DFT results

Ba₂SbI [P4/mmm], +1.6% biaxial strain parallel to (001) by PBE -> out-of-plane strain ε_⊥ for the (001) orientation -0.249 %
WMoO₆ [P4mm], +2.25% biaxial strain parallel to (001) by r2SCAN -> out-of-plane strain ε_⊥ for the (001) orientation -1.943 %
NbLaO₄ [I4₁/a], -3% biaxial strain parallel to (001) by PBEsol -> out-of-plane strain ε_⊥ for the (001) orientation 2.977 %
AlInN₂ [I-42d], +3.6% biaxial strain parallel to (001) by PBEsol -> out-of-plane strain ε_⊥ for the (001) orientation -4.797 %